First-principles data

compound & space group & expt. & functional & remark & E$_{form}$ [eV/atom] \\
\hline
Pt4S3Se4Te & Cm & - & LAK & doubtful: it includes the strain energy of another functional's geometry & -0.28 \\
wurtzite zinc oxide & P6$_{3}$mc, No. 186 & formation enthalpy = -350.5 kJ/mol (hexagonal, 298 K) & SevenNet-l3i5+D3(BJ) (machine-learned potential) & - & -1.45 \\